Calculated properties

Calculations on GdInBr6 (C2) with r²SCAN+rVV10 yield a per-atom electron population of the occupied Br(4p) states of 5.3 and a centroid of the occupied Br 4p PDOS (E_VBM = 0) of -1.30 eV.
With r²SCAN, we obtain for PdCu3Al2 (Fddd) a per-atom electron population of the occupied Pd(4d) states of 9.4, a palladium 4d band centre (filled states only, Fermi level at zero) of -4.00 eV, a per-atom electron population of the occupied Cu(3d) states of 9.7, a copper 3d band centre (filled states only, Fermi level at zero) of -3.39 eV, a per-atom electron population of the occupied Al(3p) states of 2.5 and an aluminum 3p band centre (filled states only, Fermi level at zero) of -4.15 eV.
Calculations on Au3Ti4V (P4/mmm) with r²SCAN yield a per-atom electron population of the occupied Ti(3d) states of 2.9, a titanium 3d band centre (filled states only, Fermi level at zero) of -1.54 eV, a per-atom electron population of the occupied V(3d) states of 4.0, a vanadium 3d band centre (filled states only, Fermi level at zero) of -1.23 eV, a per-atom electron population of the occupied Au(5d) states of 9.6 and a gold 5d band centre (filled states only, Fermi level at zero) of -5.23 eV.
With r²SCAN, we obtain for Al4GePd (I4_1/amd) a per-atom electron population of the occupied Ge(4p) states of 3.2 and a germanium 4p band centre (filled states only, Fermi level at zero) of -4.26 eV.
Calculations on NpO5S (C2/c) with r²SCAN+U yield a per-atom electron population of the occupied Np(6d) states of 1.3, a centroid of the occupied Np 6d PDOS (E_VBM = 0) of -4.51 eV, a per-atom electron population of the occupied Np(5f) states of 3.8, a centroid of the occupied Np 5f PDOS (E_VBM = 0) of -0.91 eV, a per-atom electron population of the occupied S(3p) states of 1.2 and a centroid of the occupied S 3p PDOS (E_VBM = 0) of -7.75 eV.
With r²SCAN+rVV10, we obtain for C9H14CdKN3O10 (P-1) a per-atom electron population of the occupied K(3p) states of 6.0, a centroid of the occupied K 3p PDOS (E_VBM = 0) of -10.60 eV, a per-atom electron population of the occupied Cd(4d) states of 10, a centroid of the occupied Cd 4d PDOS (E_VBM = 0) of -5.94 eV, a per-atom electron population of the occupied C(2p) states of 2.3 and a centroid of the occupied C 2p PDOS (E_VBM = 0) of -5.19 eV.
With r²SCAN, we obtain for AgIn2Y2 (Amm2) a per-atom electron population of the occupied Y(4d) states of 2.1, an yttrium 4d band centre (filled states only, Fermi level at zero) of -1.91 eV, a per-atom electron population of the occupied Ag(4d) states of 9.7, a silver 4d band centre (filled states only, Fermi level at zero) of -5.27 eV, a per-atom electron population of the occupied In(5s) states of 1.2 and an indium 5s band centre (filled states only, Fermi level at zero) of -5.83 eV.
Calculations on Cu2Pd3Pt (Cmmm) with r²SCAN yield a per-atom electron population of the occupied Pd(4d) states of 9.3, a palladium 4d band centre (filled states only, Fermi level at zero) of -2.73 eV, a per-atom electron population of the occupied Pt(5d) states of 9.1, a platinum 5d band centre (filled states only, Fermi level at zero) of -2.95 eV, a per-atom electron population of the occupied Cu(3d) states of 9.8 and a copper 3d band centre (filled states only, Fermi level at zero) of -2.16 eV.
With r²SCAN+rVV10, we obtain for C18H14N4OS (P2_1) a per-atom electron population of the occupied C(2p) states of 2.7, a centroid of the occupied C 2p PDOS (E_VBM = 0) of -5.06 eV, a per-atom electron population of the occupied H(1s) states of 0.7, a centroid of the occupied H 1s PDOS (E_VBM = 0) of -5.49 eV, a per-atom electron population of the occupied O(2p) states of 4.6 and a centroid of the occupied O 2p PDOS (E_VBM = 0) of -3.48 eV.
With r²SCAN, we obtain for Ga2InZn (P4/mmm) a per-atom electron population of the occupied Zn(3d) states of 9.9, a zinc 3d band centre (filled states only, Fermi level at zero) of -7.78 eV, a per-atom electron population of the occupied In(5s) states of 1.2, an indium 5s band centre (filled states only, Fermi level at zero) of -4.64 eV, a per-atom electron population of the occupied In(5p) states of 1.7 and an indium 5p band centre (filled states only, Fermi level at zero) of -4.38 eV.
With r²SCAN+rVV10, we obtain for Ca2Ga2S3Se2 (P-3m1) a per-atom electron population of the occupied Ga(4s) states of 1.0, a centroid of the occupied Ga 4s PDOS (E_VBM = 0) of -7.14 eV, a per-atom electron population of the occupied Ga(4p) states of 1.7, a per-atom electron population of the occupied Se(4p) states of 4.4, a centroid of the occupied Se 4p PDOS (E_VBM = 0) of -2.66 eV and a per-atom electron population of the occupied S(3p) states of 5.2.
With r²SCAN+rVV10, we obtain for Ag2PuSe4Tl2 (C2/m) a per-atom electron population of the occupied Pu(5f) states of 5.2, a centroid of the occupied Pu 5f PDOS (E_VBM = 0) of -1.27 eV, a per-atom electron population of the occupied Se(4p) states of 4.5 and a centroid of the occupied Se 4p PDOS (E_VBM = 0) of -2.23 eV.